| formula | space group | functional | mixing enthalpy with respect to P3m1 PbHgS$_2$ and P3m1 PbHgSe$_2$ [meV/atom] |
|---|---|---|---|
| Pb4Hg4Se7S | P3m1 | HSE06 | 5.969 |